Calculated properties

Q: What does r2SCAN+rVV10 give for P42/nmc HfO2 with Se replacing 1.56% of the anions (fully relaxed Hf32O63Se supercell) (remark: the tetragonal cell is distorted, and is tetragonal only on average)?
A: The effective coordination number of hafnium is 6.3, the average bond length of Hf is 2.124 angstrom, the effective coordination number of oxygen is 3.2, the average bond length of O is 2.125 angstrom, the effective coordination number of selenium is 3.9 and the average bond length of Se is 2.567 angstrom.

Q: What does r2SCAN+rVV10 give for the antipolar Pbca phase of HfO2 with 1.56% of anion sites occupied by C and 1.56% of O sites left vacant for charge compensation (fully relaxed Hf32CO62 supercell)?
A: The effective coordination number of hafnium is 6.7, the average bond length of Hf is 2.134 angstrom, the effective coordination number of oxygen is 3.4, the average bond length of O is 2.132 angstrom, the effective coordination number of carbon is 3.9 and the average bond length of C is 2.131 angstrom.